HISS gives an O vacancy near the interface of orthorhombic HfO2(100) on amorphous SiO2 (0.3 Å into the orthorhombic HfO2 from interface 1) (remark: one site in one model; the same calculation in HSE06 missed its lab check) a transition level above valence band of orthorhombic HfO2 (+2/0) of 4.46 eV, a transition level above valence band of orthorhombic HfO2 (0/-1) of 5.74 eV and a transition level above valence band of orthorhombic HfO2 (-1/-2) of 5.87 eV.